Simulation summary

Co3 Pt2 Si4 (space group P3m1) by mBEEF -> formation enthalpy -0.23 eV atom⁻¹
Cl3 Hg1 K1 (space group Pm3̄m) by r²SCAN -> formation enthalpy -1.33 eV atom⁻¹ [observed: Cl3 Hg1 K1 (phase not stated): formation enthalpy = -671.1 kJ/mol]
Zr6CuGa2 (space group P-62m) by MS1 (remark: doubtful: it includes the strain energy of another functional's geometry) -> formation enthalpy -0.37 eV atom⁻¹
C1 Ta2 Zr1 (space group Cmmm) by SG4 -> formation enthalpy -0.45 eV atom⁻¹
Ta3GaC2 (space group P63/mmc) by HSE (remark: doubtful: it includes the strain energy of another functional's geometry) -> formation enthalpy -0.70 eV atom⁻¹
Ni1 Pt3 Te8 (space group R3̄m) by r2SCAN+rVV10 (remark: doubtful: it includes the strain energy of another functional's geometry) -> formation enthalpy -0.35 eV atom⁻¹
Au1 Ga1 Se1 Te1 (space group R3m) by PET-OMat-S (machine-learned potential) (remark: doubtful: it includes the strain energy of another functional's geometry) -> formation enthalpy -0.08 eV atom⁻¹
Pt3 Ta1 (space group Pmmn) by HSE -> formation enthalpy -0.88 eV atom⁻¹